First-principles data

Calculations on SrRh2Sn2 in P4/nmm with PET-OMAD-S (machine-learned potential) yield an E_form of -0.64 eV atom⁻¹.
Calculations on an Al_Ni center in CuAl2-type Ta₂Ni (site fraction 1/8) with DFT (r2SCAN) yield an average DOS within approximately ±0.4 eV of the Fermi level of 0.843 states/eV per atom.
With r²SCAN+rVV10, we obtain for a two-dimensional crystal of SnSbTe₃ in P2₁/m (1-layer-thick film) an E_form of -0.11 eV atom⁻¹.
Calculations on an Oᵢ[0] center in La₂Y₂Sn₂O in I4/mmm (supercell size: 35 atoms) with DFT (r2SCAN) yield an average DOS within approximately ±0.4 eV of the Fermi level of 0.663 states/eV per atom.